Simulation summary

1. triclinic ZnIn2CrO6 (#1), at 600 kelvin: r2SCAN+U cubic force at classical thermal amplitudes (% of harmonic) 23, percentage contribution of four-phonon processes to the scattering of heat-carrying phonons 15, percentage of κ_lat carried by phonon coherences 22
2. orthorhombic BiAsSe (#62), at 300 kelvin: r2SCAN+rVV10 cubic force at classical thermal amplitudes (% of harmonic) 18, percentage contribution of four-phonon processes to the scattering of heat-carrying phonons 12, percentage of κ_lat carried by phonon coherences 3
3. orthorhombic CaZnZr2N4 (#63), at 300 kelvin: r²SCAN cubic force at classical thermal amplitudes (% of harmonic) 13, percentage contribution of four-phonon processes to the scattering of heat-carrying phonons 18, percentage of κ_lat carried by phonon coherences 19
4. BaPdO2 (Cmcm), at 600 K: r²SCAN cubic force at classical thermal amplitudes (% of harmonic) 24, percentage contribution of four-phonon processes to the scattering of heat-carrying phonons 11, percentage of κ_lat carried by phonon coherences 6